First-principles data

| Formula | Symmetry | Functional | Calculated direct band gap [eV] |
|---|---|---|---|
| brownmillerite Sr2In2O5 | Ima2 | r2SCAN | 1.47 |
| cubic AlYF6 | Fm-3m | r2SCAN | 8.17 |